{"formula": "TlFe3Te3 (thallium iron telluride)", "sg": "P63/m", "xc": "r²SCAN+rVV10", "largest atomic magnetic moment [μB]": 2.25, "net magnetization [T]": 0.41}
{"formula": "Sr3WN4 (strontium tungsten nitride)", "sg": "P-421c", "xc": "r2SCAN", "formation energy [eV atom⁻¹]": -1.04}
{"formula": "intermetallic PaRuGa2", "sg": "Cmcm", "xc": "r²SCAN, from the Fermi surface", "average unscreened plasma frequency [eV]": 3.27}
{"formula": "NaGaS2 (sodium gallium sulfide)", "sg": "I-42d", "xc": "r2SCAN", "ε_inf": 4.28, "frequency of the lowest-lying optical mode [1/cm]": 92, "ω_max(Γ) with LO–TO splitting [1/cm]": 409, "vibrational frequency of sodium moving in phase with its own copies [1/cm]": 161}
{"formula": "beta-zinc molybdate", "xc": "r²SCAN with independent particles and HSE06's gap, where absorption reaches 1 per μm", "threshold energy hν for an absorption coefficient of 1 per micron [eV]": 3.64}
{"formula": "NaBePdBr5 (sodium beryllium palladium bromide)", "sg": "Pm", "xc": "r²SCAN+rVV10", "crystal density [g/cm³]": 4.22, "formation energy with respect to competing phases [meV per atom]": 51, "E_coh [eV atom⁻¹]": 3.08}
{"formula": "TlAcTe2 (thallium actinium telluride)", "sg": "R3m", "xc": "HSE06", "calculated band gap [eV]": 1.90}
{"formula": "alpha-copper gallium oxide", "xc": "r2SCAN", "crystal density [g/cm³]": 6.30, "formation energy with respect to competing phases [meV per atom]": -12, "E_coh [eV atom⁻¹]": 4.61, "observed": "density = 6.034 g/cm³ (X-ray)"}